- surface-hydroxylated m-ZrO2(-111) (4.5 OH_br/nm²), surface Zr atom (bonded to 6 O, and to N of the adsorbate; 1.4 Å below the adsorbate-free surface's top heavy atom; one of 2 alike) beside intact adsorbed Zr(NEtMe)4, areal coverage of 0.75 per square nanometer: HSE06 ΔSCF on r2SCAN+rVV10 geometries (remark: its lab check passed, but had no case like this; a bond of the surface opens; less sure for a transition metal in a compound) core-level Zr 3d5/2 binding-energy shift (relative to the substrate's own line) -0.07 eV